{"compound": "freestanding Hf0.5Zr0.5O2 membrane with (101) faces and 12 cation layers, derived from the polar oIII polymorph (Pca2_1)", "system": "spontaneous polarization along c, Hf/Zr/Hf/Zr plane sequence, bare slab", "method": "LDA on r2SCAN+rVV10 geometries", "remark": "not checked against measurements; it may have no barrier to the lower form; only metastable", "vacuum level of the positively polarized surface relative to the negatively polarized surface [eV]": -3.08}
{"compound": "Si", "system": "Pt_Si-Na_i complex, spin state with total moment 0 μB for defect charge +1 and 1 μB for defect charge 0", "method": "DD-r2SCAN", "remark": "the spin is unsure; such values missed their lab check", "vertical photoluminescence energy for electron capture at charge +1 [eV]": 0.51, "vertical photoionization energy for electron emission from charge state 0 [eV]": 0.79, "vertical PL energy, valence band hole captured by the defect at q = 0 [eV]": 0.35, "Franck-Condon photoionization energy for hole release from charge +1 [eV]": 0.63}
{"compound": "solid Ti(C5H5)2(CH3Se)2 (CH3Se has SMILES C[Se-])", "system": "molecular crystal, space group P41212, 4 formula units per primitive cell", "method": "r2SCAN-D4//rev-vdW-DF2", "remark": "the same calculation in rev-vdW-DF2 missed its lab check on differences between like compounds; melting and decomposition are ignored; this method overstates metal-organics' vapor pressures, on average over tenfold", "base-10 logarithm of the vapor pressure in Pa at 25 °C": -3.0, "base-10 logarithm of the vapor pressure in Pa at 150 °C": 2.5, "base-10 logarithm of the vapor pressure in Pa at 200 °C": 3.9, "base-10 logarithm of the vapor pressure in Pa at 250 °C": 4.9, "T_subl at p_sat = 1 Torr [K]": 411}
{"compound": "O-site N in amorphous In-Ga mixed oxide ([In]:[Ga] = 3:1)", "system": "O site originally coordinated by two Ga (1.93, 1.93 Å) and one In (2.13 Å), Fermi level at the CBM, referenced to ½N2 and ½O2", "method": "HISS", "remark": "a learned potential made the glass; not checked against measurements, and a related check on crystals missed; one site in one model", "E_form, charge state +1 [eV]": 5.36, "E_form, charge state -1 [eV]": 3.75}